r2SCAN predicts that an O atom (bonded to 1 In and 2 Ga; to 2 Ga and 1 Zn without the defect; 3.87 Å from the defect) at interstitial H (charge -1; as a hydroxyl; nearest metals Zn at 2.2 Å, Ga at 2.4 Å, Ga at 2.6 Å, In at 2.7 Å and Ga at 3.1 Å) in non-crystalline InGaZnO4 (remark: such values missed their lab check; a learned potential made the glass; the structure isn't a minimum in HSE06; metals trap two of the electrons, and in HSE06 such forms are almost never as stable as charge +1; includes a lasting rearrangement of the glass) has a ¹⁷O quadrupole coupling C_Q (eQV_zz/h) of 3.94 MHz and a ηQ of 0.60.

RPBE on rescaled rev-vdW-DF2 geometries gives Ni in place of one Si atom 6.1 Å below the Si-terminated CoSi2(111) surface (remark: the same calculation in rev-vdW-DF2 missed its lab check on pure metals; the thin clean slab is slightly more stable with its upper planes slid) a substitution energy E_sub (Ni from FM bulk Ni, Si to bulk Si) of 0.63 eV.

ωB97X-D3(BJ) gives gaseous InMe2(NCO) (name: (isocyanato)dimethylindium) a Hirshfeld charge on In of 0.72 e, a Hirshfeld charge per methyl ligand of -0.15 e and a Hirshfeld charge on the isocyanato ligand of -0.43 e.

LDA predicts that rutile TiO2 ((110) film strained 50% of the way to the lattice of RuO2, space group Cmm2, the ideal rutile cell's axes a ≤ b) (remark: the same calculation in r2SCAN+rVV10 missed its lab check; functionals disagree on how polar it is; the cell is polar, so this may be a frozen ferroelectric's response; r2SCAN+rVV10 missed a lab check of how strain shifts anatase's soft mode; undoped rutile TiO2 comes out much too soft) has an ω_soft (E ∥ a) of 95 cm^-1, a soft-mode frequency ωs in the b direction of 95 cm^-1, a soft-mode frequency (E ∥ c) of 61 cm^-1, a soft-mode fraction of the ionic dielectric tensor component ε_ion,aa of 0.64, a ratio of the soft-mode dielectric strength to the ionic permittivity along b of 0.64 and a relative weight of the soft mode in the phonon part of the permittivity (E ∥ c) of 0.92.